With r²SCAN, we obtain for Mg₂CdHg₄S₇ (space group R3m, No. 160) (+1.5% isotropic strain within the (0001) plane) an E(ε) − E(0) of 3.402 meV atom⁻¹ and an average in-plane stress (tensile positive) of 1.446 GPa.
Calculations on LaPdCuZn (space group R3m, No. 160) (-2.4% isotropic strain within the (112̄0) plane) with r²SCAN (remark: doubtful) yield an E(ε) − E(0) of 8.836 meV atom⁻¹.
With PET-OMAD-S (machine-learned potential), we obtain for lithium platinate (Li₂PtO₃) (space group C2/m, No. 12) (uniaxial strain ∥ [100]: +0.75%) an E(ε) − E(0) of 0.222 meV atom⁻¹ and a uniaxial tensile stress (negative in compression) of 1.030 GPa.
Calculations on selenium dioxide (SeO₂) (space group Pmc2₁, No. 26) (uniaxially strained by +3% along [010], zero transverse strain) with rVV10 yield an E(ε) − E(0) of 1.605 meV atom⁻¹ and a uniaxial tensile stress (negative in compression) of 1.115 GPa.
Calculations on tetragonal PbTiO3 (space group P4mm) (+3% biaxial strain in the (100) plane) with PET-OMAD-S+D3(BJ) (machine-learned potential) yield an E(ε) − E(0) of 11.84 meV atom⁻¹ and an average in-plane stress (tensile positive) of 4.783 GPa.
With r²SCAN+rVV10, we obtain for Rb₂GeF₄Br₂ (space group I4/mmm, No. 139) (+1.5% isotropic strain within the (100) plane) an E(ε) − E(0) of 1.314 meV atom⁻¹ and an average in-plane stress (tensile positive) of 0.565 GPa.
Calculations on CdHg4Se3Te2 (space group Imm2) (-0.8% biaxial strain in the (001) plane) with Stillinger-Weber (force field) yield an E(ε) − E(0) of 0.686 meV atom⁻¹ and an average in-plane stress (tensile positive) of -0.457 GPa.
Calculations on MgSn4Se5 (space group R-3m) (+0.5% biaxial strain in the (0001) plane) with PET-OMat-S (machine-learned potential) yield an E(ε) − E(0) of 0.238 meV atom⁻¹ and an average in-plane stress (tensile positive) of 0.286 GPa.
Calculations on ScAuGe (space group F4̄3m, No. 216) (uniaxial strain ∥ [111]: +0.8%) with PET-OMAD-S (machine-learned potential) yield an E(ε) − E(0) of 0.541 meV atom⁻¹ and a uniaxial tensile stress (negative in compression) of 1.120 GPa.
With GGA-PBEsol, we obtain for ordered Cd₀.₄Zn₀.₆S₀.₄Se₀.₆ (space group R3m, No. 160) (-1% isotropic strain within the (112̄0) plane) an E(ε) − E(0) of 1.569 meV atom⁻¹ and an average in-plane stress (tensile positive) of -1.081 GPa.
With GGA-PBEsol, we obtain for CdZn₂STe₂ (space group I4̄m2, No. 119) (uniaxial strain ∥ [001]: -1.5%) an E(ε) − E(0) of 0.673 meV atom⁻¹ and a uniaxial tensile stress (negative in compression) of -0.530 GPa.
With MACE-MPA-0 (machine-learned potential), we obtain for ordered Ga₀.₅Al₀.₅BP₂ (space group Pm, No. 6) (-2.4% isotropic strain within the (100) plane) an E(ε) − E(0) of 11.04 meV atom⁻¹ and an average in-plane stress (tensile positive) of -4.747 GPa.
With r²SCAN, we obtain for KClF₆ (space group R3̄, No. 148) (uniaxially strained by +2.25% along [112̄0], zero transverse strain) an E(ε) − E(0) of 0.706 meV atom⁻¹ and a uniaxial tensile stress (negative in compression) of 0.666 GPa.
With r²SCAN, we obtain for LuTaS₄ (space group C2/c, No. 15) (uniaxial strain ∥ [001]: +1%) an E(ε) − E(0) of 0.880 meV atom⁻¹ and a uniaxial tensile stress (negative in compression) of 1.347 GPa.
With MACE-MPA-0 (machine-learned potential), we obtain for A15 Ta₃Au (+1% isotropic strain within the (001) plane) an E(ε) − E(0) of 3.309 meV atom⁻¹ and an average in-plane stress (tensile positive) of 3.016 GPa.
Calculations on BeCdSeTe (space group Pmm2, No. 25) (uniaxial strain ∥ [001]: +1%) with GGA-PBEsol yield an E(ε) − E(0) of 0.386 meV atom⁻¹ and a uniaxial tensile stress (negative in compression) of 0.515 GPa.
Calculations on ordered LiCl₀.₅I₀.₅ (space group I4̄2d, No. 122) (+1.5% isotropic strain within the (001) plane) with r²SCAN yield an E(ε) − E(0) of 0.674 meV atom⁻¹ and an average in-plane stress (tensile positive) of 0.266 GPa.
With PET-OMat-S (machine-learned potential), we obtain for Nb₄Rh₄Sn₃Sb (space group P4̄3m, No. 215) (-1% isotropic strain within the (111) plane) an E(ε) − E(0) of 3.078 meV atom⁻¹ and an average in-plane stress (tensile positive) of -2.579 GPa.
Calculations on ZrPtGe (space group F4̄3m, No. 216) (-3% isotropic strain within the (001) plane) with PET-OMat-S (machine-learned potential) yield an E(ε) − E(0) of 22.18 meV atom⁻¹ and an average in-plane stress (tensile positive) of -6.076 GPa.
With MACE-MPA-0 (machine-learned potential), we obtain for Ni3SnN (space group Pm-3m) (-1.5% biaxial strain in the (111) plane) an E(ε) − E(0) of 2.774 meV atom⁻¹ and an average in-plane stress (tensile positive) of -2.620 GPa.
Calculations on ordered Ca₂SiSe₃.₅S₀.₅ (space group Pm, No. 6) (+1.6% isotropic strain within the (100) plane) with GGA-PBEsol yield an E(ε) − E(0) of 2.436 meV atom⁻¹ and an average in-plane stress (tensile positive) of 0.966 GPa.
With r²SCAN, we obtain for zinc selenide (ZnSe) (under biaxial strain of +2% in the (110) plane, other dimensions fixed) an E(ε) − E(0) of 8.063 meV atom⁻¹ and an average in-plane stress (tensile positive) of 2.849 GPa.
With r²SCAN+D3(BJ)-ATM+SOC, we obtain for Rb₂AuCuSe₂ (space group C2/m, No. 12) (uniaxial strain ∥ [001]: +1%) an E(ε) − E(0) of 0.440 meV atom⁻¹ and a uniaxial tensile stress (negative in compression) of 0.414 GPa.
Calculations on h-boron nitride (space group P6₃/mmc, No. 194) (under +1.5% shear between [11̄00] and [0001]) with r²SCAN+rVV10 yield an E(ε) − E(0) of 0.036 meV atom⁻¹ and a shear stress τ of 0.091 GPa.
With PET-OMat-S (machine-learned potential), we obtain for W₃Si₄ (space group I4/mmm, No. 139) (under +1.12% shear between [110] and [001]) an E(ε) − E(0) of 0.999 meV atom⁻¹ and a shear stress τ of 2.081 GPa.
With WC, we obtain for Al₂NP (space group Pmc2₁, No. 26) (uniaxial strain ∥ [010]: -4.5%) an E(ε) − E(0) of 14.82 meV atom⁻¹ and a uniaxial tensile stress (negative in compression) of -6.875 GPa.
Calculations on zinc-blende boron phosphide (space group F4̄3m, No. 216) (uniaxial strain ∥ [110]: +1%) with WC yield an E(ε) − E(0) of 1.210 meV atom⁻¹ and a uniaxial tensile stress (negative in compression) of 3.728 GPa.
Calculations on ordered CuScS₀.₅Te₁.₅ (space group C2, No. 5) (under biaxial strain of +1.5% in the (100) plane, other dimensions fixed) with r²SCAN yield an E(ε) − E(0) of 3.860 meV atom⁻¹ and an average in-plane stress (tensile positive) of 1.685 GPa.
Calculations on NbPtGa (space group F4̄3m, No. 216) (uniaxially strained by +2% along [001], zero transverse strain) with GGA-PBEsol yield an E(ε) − E(0) of 4.897 meV atom⁻¹ and a uniaxial tensile stress (negative in compression) of 4.737 GPa.
With EAM (force field), we obtain for Au (space group Fm-3m) (+3% uniaxial strain along [001], other dimensions held) an E(ε) − E(0) of 10.10 meV atom⁻¹ and a uniaxial tensile stress (negative in compression) of 6.524 GPa.
Calculations on In2AlGaS4 (space group Cm) (+1% biaxial strain in the (010) plane) with GGA-PBEsol yield an E(ε) − E(0) of 1.131 meV atom⁻¹ and an average in-plane stress (tensile positive) of 0.768 GPa.
Calculations on LiScAlBiO6 (space group R3) (-3% uniaxial strain along [1-100]) with r²SCAN+SOC yield an E(ε) − E(0) of 6.242 meV atom⁻¹ and a uniaxial tensile stress (negative in compression) of -6.135 GPa.